DFT results

compound  symmetry  theory  remark  result  observed
BCaKO3  C2/m  HSE06 hybrid DFT  -  theoretical lowest direct bandgap 5.24 eV  -
CaIn2P2  R-3m  r2SCAN meta-GGA  -  hole effective mass in the heaviest direction 0.802 m₀; separation ΔE between the top valence band and the next lower band at the hole band edge 1.06 eV; max(⟨me*⟩, ⟨mh*⟩) 0.28 m₀  -
AlScY  Pnma  r2SCAN meta-GGA  -  ΔHf -0.34 eV/atom  -
Br4Ge2ITl  I4/mcm  r2SCAN meta-GGA  -  me* 0.27 m₀  -
RbNaBr2  R-3m  DD-RSH-CAM with spin-orbit coupling  -  theoretical bandgap 7.23 eV  -
cesium trifluoride  R-3m  r2SCAN+rVV10  -  atomic volume 18.5 Å³/atom  -
Pm2Pt4P3  I-4m2  r2SCAN meta-GGA  4f moments left out  net magnetic moment μ 0.00 Bohr magnetons per atom  -
CsNb2NdO7  P4/mmm  r2SCAN meta-GGA  4f levels left out  theoretical bandgap 1.89 eV  CsNb2NdO7 (phase not stated): band gap = 3.64 eV (powder)